Simulation summary

When a Zn atom (neighbours O at 1.91, 1.94 and 1.95 Å; H at 1.70 Å; nearest metal In at 2.87 Å; 1.7 Å from the defect) at an O vacancy holding one H (charge -1; as H on metal; the missing O was bonded to 2 In and 2 Zn; nearest metals Zn at 1.9 Å, Zn at 2.0 Å, In at 2.2 Å, In at 2.4 Å and Zn at 3.3 Å) in amorphous In-Zn-O with In:Zn = 1:2 is calculated with HSE06 on r2SCAN geometries (remark: such values missed their lab check; a learned potential made the glass; it may ionize in a larger cell; metals trap two of the electrons, and in HSE06 such forms are almost never as stable as charge +1), the QCC C_Q for Zn-67 is -16.7 MHz and the asymmetry parameter η of the electric field gradient tensor is 0.61.
We ran r2SCAN meta-GGA on Fe on Ga's site at the extrinsic stacking fault on (0001) in GaN (P63mc) (charge 0) (remark: not checked against measurements) and found that its E_seg at the site nearest the fault plane, negative for binding is -0.003 eV, its E_seg at the most stable site near the fault, negative for binding is -0.007 eV and its change in fault energy per 1% of sites, estimated for a dilute random solid solution is -0.1 mJ/m².
When the etch step (*O)2SiF2 + COF2(g) → (*O)SiF3 + *OCOF (COF2 breaking the Si-O back bond; once the site has reacted with 1 HF) on (101)-oriented SiO2 in the alpha-cristobalite phase with 4.9 surface F atoms per nm² (simulation box with 1.63 nm² in-plane area) is calculated with transition-state theory on rev-vdW-DF2//r2SCAN+rVV10 (remark: r2SCAN+rVV10 missed its lab check on barriers), the log10 of the forward rate per vacant site (s⁻¹) from the gas at a reactant partial pressure of 1 Torr and 25 °C is -25.9, the log10 of the forward rate per vacant site (s⁻¹) from the gas at a reactant partial pressure of 1 Torr and 250 °C is -14.7, the log10 of the forward rate per vacant site (s⁻¹) from the gas at a reactant partial pressure of 1 Torr and 600 °C is -8.6, the log₁₀[k(25 °C)/s⁻¹] for reaction from the adsorbed complex is -18.3 and the log₁₀[k(250 °C)/s⁻¹] for reaction from the adsorbed complex is -6.0.
We ran detailed balance with unit sticking on rev-vdW-DF2 on Ni-terminated δ-Ni2Si(100) (axes b < a < c) with adsorbed cyclo[C(CH2CH3)(SiCl3)CHCHCHCH] (remark: this method missed its lab check on binding energies) and found that its log10 of the thermal desorption rate constant k_des in s⁻¹ at 200 °C is -1.7, its log10 of the thermal desorption rate constant k_des in s⁻¹ at 300 °C is 2.0 and its log10 of the thermal desorption rate constant k_des in s⁻¹ at 400 °C is 4.5.
When an O vacancy with added S near the interface of amorphous SiO2 on amorphous InGaZnO4 (model 2) (0.5 Å into the amorphous InGaZnO4 from interface 1) is calculated with HSE06 hybrid DFT (remark: one site in one model; includes a wider rearrangement of the stack; a lower structure may be missing; an unsure charge correction; not checked against measurements), the detachment energy of sulfur as a free atom when the Fermi level lies at the valence band edge of amorphous InGaZnO4 is 3.22 eV.
When the gas-phase dissociation InMeBr2⁻ → InMeBr + Br⁻ is calculated with ωB97M-V//ωB97X-D3(BJ) (remark: not checked against measurements), the dissociation energy D_0 is 1.81 eV.
We ran r2SCAN on HSE06 geometries on Al on a lattice site neighboring S on a lattice site in diamond cubic Si (Fd-3m, #227) (charge 0, spin 1/2, about Cs symmetry, nucleus: Si with 3 Si at 2.32 Å, with the most spin) and found that its spin density integrated over the atom's Voronoi cell is 0.357 electrons.
We ran RPBE + dilute-defect thermodynamics on Al3Ni (Pnma, #62) (Al excess of 0.2 at.%) (remark: the same calculation in r2SCAN missed its lab check on diffusion in compounds; a lower path may exist) and found that its Q_eff (E_f + E_m) for diffusion via Ni vacancies, ∥ a, 300 °C is 2.38 eV, its E_a = E_f + E_m for diffusion along [100] mediated by Al antisite-vacancy pairs at 300 °C, effective value is 2.65 eV and its E_a = E_f + E_m for diffusion along [100] mediated by Ni antisite-vacancy pairs at 300 °C, effective value is 4.72 eV.
We ran r2SCAN meta-GGA on an O atom (bonded to 3 In and 1 Ga; 2.52 Å from the defect) at an O vacancy holding one H (charge -1; as H on metal; the missing O was bonded to 2 In, 1 Ga and 1 Zn; nearest metals In at 1.3 Å, In at 2.1 Å, Ga at 2.3 Å, Zn at 2.7 Å and Ga at 3.4 Å) in amorphous phase of InGaZnO4 (3 K/ps quench) (remark: such values missed their lab check; a learned potential made the glass; metals trap two of the electrons, and in HSE06 such forms are almost never as stable as charge +1) and found that its nuclear quadrupole coupling constant C_Q of ¹⁷O is -3.15 MHz and its asymmetry parameter η of the electric field gradient tensor is 0.39.
We ran harmonic transition-state theory on RPBE//rev-vdW-DF2 on the surface reaction AlH(CH3)2Cl* + Ir(CO)3* ⟶ Al(CH3)2Cl* + IrH(CO)3* on the Al/Ir-terminated IrAl(110) slab and found that its log10 of the backward rate constant in site⁻¹ s⁻¹ at 300 °C and unit coverages is 6.0.
We ran PBEsol on HSE06 geometries on a C interstitial in 3C-SiC (3C polytype, charge 0, spin 1, about D2d symmetry, nucleus: Si with 4 C at 1.87 to 1.89 Å, 7.33 Å from the atom with the most spin, mean of 8 alike) (remark: not a gapped ground state in this method) and found that its spin density integrated over the atom's Voronoi cell is 0.004 electrons.
We ran rev-vdW-DF2 on the surface reaction Zn(C2H5)(ads) + MoO2I2(ads) → Zn(C2H5)I(ads) + MoO2I(ads) on Mo(110) (remark: this method missed its lab check; close to its periodic image, so may depend on the cell's size; no saddle, and the path may rise further; a reactant or product has no intact minimum) and found that its proposed-path barrier height with the reactants adsorbed far apart as the zero of energy is 0.64 eV.
When N adsorbed on clean Al(111), coverage 7.3 nm⁻² (periodic surface cell, 0.83 nm² in area) is calculated with r2SCAN+rVV10 (remark: a rebuilt layer, which a real surface needn't reach; this method missed its lab check on level shifts), the work function (WF) is 4.12 eV and the change in surface work function compared with the surface before modification is -0.07 eV.
When the aqueous HF + HCl etch step that breaks the Si-O bond of the SiO2 model cluster Si(OSiH3)2F-OSiH3 (associative mechanism, 3 additional explicit waters, preformed etchant complex at 1 mol/L) is calculated with r2SCAN-D4/SMD//B3LYP-D4 (remark: this method missed its lab check), the ΔG of the reactant complex vs. separated reactants (25 °C) is 29.9 kJ mol⁻¹, the G(TS1) − G(separated reactants) for Si–F bond formation with H transfer at 25 °C is 61.7 kJ mol⁻¹, the Gibbs free energy of the first intermediate (adduct) relative to the separated reactants at 25 °C is 45.4 kJ mol⁻¹, the G_rel of the 2nd TS (H transfer, 25 °C, reference: reactants at infinite separation) is 48.4 kJ mol⁻¹, the relative Gibbs energy of the adduct INT2 (25 °C, separated reactants as zero) is 49.5 kJ mol⁻¹ and the Gibbs energy ΔG of the post-reactive complex relative to the reactants at infinite separation (25 °C) is 31.9 kJ mol⁻¹.
When iPr-dad adsorbed on Co/Si-terminated CoSi2(110) (iPr-dad: 1,4-diisopropyl-1,4-diazabutadiene) is calculated with rev-vdW-DF2 (remark: this method missed its lab check on binding energies), the adsorption Gibbs free energy ΔG_ads(T, p) at T = 200 °C and p = 10 Pa, harmonic approximation is -1.07 eV, the adsorption Gibbs free energy ΔG_ads(T, p) at T = 300 °C and p = 10 Pa, harmonic approximation is -0.74 eV and the adsorption Gibbs free energy ΔG_ads(T, p) at T = 400 °C and p = 10 Pa, harmonic approximation is -0.42 eV.
When interstitial Cu in beta-Ga2O3 (C2/m) is calculated with DD-RSH-CAM (remark: a lower state may be missing; this method missed its lab check on levels), the zero-phonon line for hole capture in charge state +1 is 3.38 eV, the E_rel (h⁺ capture at q = +1) is 1.41 eV, the ⟨ħω⟩ (h⁺ capture, initial q = +1) is 54 meV, the lower-bound estimate of the Huang–Rhys parameter S for hole trapping in charge state +1 is 26.3, the ΔE_b (classical, nonradiative hole capture, q = +1) is 0.69 eV and the photoluminescence peak energy for radiative recombination of a valence-band hole with the defect in charge state +1 is 1.97 eV.
When 4H-SiC (P63mc) with Sn on 2.78% of the Si sites (1.3×10²¹ cm⁻³) (periodic array of neutral dopants, site beside 4 C (hexagonal), at the undoped r2SCAN lattice, site symmetry 3m, no spin-orbit coupling) is calculated with TASK on r2SCAN geometries (remark: not checked against measurements; another form is close in energy, and other methods may prefer it), the host-core-aligned shift of the valence band maximum (VBM) with doping is 0.032 eV, the Bloch spectral weight of the VB edge is 92 %, the Sn character of the VBM is 3.4 %, the doping-induced conduction band edge shift (aligned at the host cores) is 0.018 eV, the spectral weight P_Km(k) of the conduction band edge state is 98 % and the atom-projected weight of Sn at the conduction band edge E_C is 2.4 %.
When an N atom (bonded to 2 C) of intact adsorbed 1,2,4-triazole on clean TiN(100) surface (θ = 0.86 nm⁻²) is calculated with r2SCAN ΔSCF on r2SCAN+rVV10 geometries (remark: not checked against measurements; a charge-transfer final state, so the main line may lie higher), the core-level N 1s binding-energy shift (relative to N bonded to 2 C in gaseous triazole, after adding the adsorbate-free surface's work function) is -2.49 eV and the final-state (screening) part of the N 1s shift (relative to N bonded to 2 C in gaseous triazole, after adding the adsorbate-free surface's work function) is -2.93 eV.
We ran PBEsol on r2SCAN geometries on Mn on Sc's site at the antiphase boundary on (111) in Al3Sc (Pm-3m) (with a shift of 1/2[1-10]) (remark: not checked against measurements; the reference site may not be converged) and found that its E_seg at the site nearest the fault plane, negative for binding is -0.534 eV.
When AlMe2Cl adsorbed on bare bixbyite Y2O3(111) (coverage 0.52 per nm², intact) is calculated with RPA@PBEsol//r2SCAN+rVV10 (remark: not checked against measurements; partly dissociated, with a bond stretched by over 18%; counts from the monomer, though the vapour can be largely dimers), the electronic adsorption energy ΔE_ads, exothermic negative is -3.39 eV.
When an extra O atom in amorphous WN (mean over cells, no tunneling) is calculated with r2SCAN + harmonic transition-state theory (remark: not checked against measurements; the glass itself settled at a site, which makes this unsure; one hop may have a higher saddle; an unconverged hop may be higher; mostly host atoms move at a saddle, so the prefactor is poor; leaves out a cell with no converged saddle; for H in metallic glasses such barriers are mostly above the measured ones; a learned potential made the glass; may be off by several orders of magnitude), the common logarithm of the diffusion coefficient D (m² s⁻¹) at 25 °C is -45.6, the common logarithm of the diffusion coefficient D (m² s⁻¹) at 100 °C is -37.8 and the common logarithm of the diffusion coefficient D (m² s⁻¹) at 400 °C is -23.9.
When Te on Ir's site in Ir (Fm-3m) is calculated with PBEsol + defect scattering theory (remark: spin-orbit coupling would change it), the Δρ_0/c in the dilute limit is 4.80 μΩ cm per at.%.
When a Se-on-O substitution in monoclinic HfO2 (3-coordinate O site, mean O–Hf bond length 2.08 Å, spin-only moments 0 μB (charge +2) and 1 μB (charge +1)) is calculated with r2SCAN meta-GGA (remark: it has rearranged away from the named sites; one charge is never the lowest (negative U); the host also self-traps holes; such energies were too low in their lab check), the vertical photoionization energy for hole emission from charge state +2 is 3.72 eV.
When a 6-atom Cu cluster on clean beta-phase Si3N4(0001) (not reacted with the substrate) is calculated with rev-vdW-DF2 (remark: the same calculation in r2SCAN+rVV10 missed its lab check; the surface is metastable, as it has a lower form), the energy of the heaped or upright form less the flat-lying form is -0.03 eV.
We ran HSE06 hybrid DFT on a Na interstitial defect in diamond (C) (remark: the carriers may be the host's own; a lower state may be missing; the host's gap may be too narrow; this method missed its lab check) and found that its (+1/0) level relative to the valence band maximum is 3.90 eV and its (+1/0) level's depth below the conduction band minimum is 1.40 eV.
We ran transition-state theory on ωB97M-V//r2SCAN+rVV10 on MoO2Cl2 adsorbed on a full inhibitor layer of ethanethiol (bound by EtSH + OH* → C2H5S* + H2O; 4.5 per nm²), less one molecule per cell, on amorphous Al2O3 film surface with an areal OH density of 7.2/nm² (1.11 nm² of surface per supercell) (remark: not checked against measurements; one patch of a glass that a learned potential made; the slab has a lower form; with estimated vibrations) and found that its Arrhenius activation energy of molecular desorption at 400 °C is 1.15 eV, its lg(k_des/s⁻¹), molecular desorption, T = 250 °C is 7.1, its lg(k_des/s⁻¹), molecular desorption, T = 400 °C is 9.6 and its lg(k_des/s⁻¹), molecular desorption, T = 550 °C is 11.1.
When the gas-phase reaction Ge2H6 → GeH2 + GeH4 is calculated with ωB97M-V//PBE0-D3(BJ) (remark: not checked against measurements), the reaction enthalpy ΔH_r at T = 298 K is 168.9 kJ mol⁻¹, the ΔG (298 K, 1 bar) is 128 kJ mol⁻¹, the ΔG (500 K, 1 bar) is 99 kJ mol⁻¹ and the ΔG (700 K, 1 bar) is 72 kJ mol⁻¹.
We ran r2SCAN+rVV10 on layered hexagonal Al0.75Sc0.25N alloyed with B (8.33% of the cation sublattice), flat layers imposed (wz (0001) in-plane lattice, ε_∥ = 0%, 1 SQS, Al32Sc12B4N48) and found that its cell volume per cation is 20.28 Å3, its lattice parameter ratio c/a is 1.421 and its mean in-plane stress (tensile positive) is -14.8 GPa.
We ran GGA-PBEsol on perovskite SrTiO3 with 1 In and 1 Ta both substituting for Ti per 4 formula units (lowest-energy configuration found, zero stress, space group P1, pseudocubic axes a ≤ b ≤ c, single-domain response at 0 K and constant strain) (remark: the same calculation in r2SCAN+rVV10 missed its lab check; the cell is polar, so this may be a frozen ferroelectric's response; omits the quantum motion that keeps real SrTiO3 non-polar) and found that its c-axis relative permittivity between −1 and +1 MV/cm is 76.4, its P(1 MV/cm) − P(0) along c in the stiffer sense is 6.07 μC/cm2, its energy storage density at 1 MV/cm in the stiffer direction along the c axis is 2.87 J/cm³, its field-induced polarization at 1 MV/cm along c (softer field polarity) is 7.27 μC/cm2 and its capacitive energy density at a c-axis field of 1 MV/cm (dielectrically softer polarity) is 3.57 J/cm³.
When dissociative electron capture by gaseous HfClBr3 to give HfClBr2 + Br⁻ is calculated with CCSD(T)//ωB97X-D3(BJ) (remark: not checked against measurements), the thermochemical threshold at 0 K is 1.24 eV.
We ran r2SCAN-D4//ωB97X-D3(BJ) on the gas-phase dissociative electron attachment e⁻ + AlMe2(PH3) → AlMe(PH3)⁻ + CH3 (remark: not checked against measurements) and found that its thermochemical threshold at 0 K is 1.94 eV.
When the third transition state in the aqueous cleavage of the Si-N bond of SiF3-NH2 (a cluster model of silicon nitride) by F⁻ (3 further explicit waters, etchant at 1 mol/L, associative path; at this point: 2 H transfers) is calculated with B3LYP-D4/C-PCM, the distance between the central Si and the leaving N is 1.841 Å and the imaginary frequency magnitude is 828 cm^-1.